We ran HISS+SOC on ordered InP₀.₂₅As₀.₅Sb₀.₂₅ (R3m, rhombohedral) and found that its calculated bandgap energy is 0.00 eV.
We ran B1WC on Hg3Zn3Se4Te2 (Cm) (at 1.5 GPa) and found that its calculated bandgap energy is 0.75 eV.